r²SCAN predicts that LiInSiO4 (Pnma) has a bulk modulus B of 112 GPa.

DD-RSH-CAM with spin-orbit coupling gives chalcopyrite BeGeAs$_{2}$ a theoretical bandgap energy of 1.19 eV.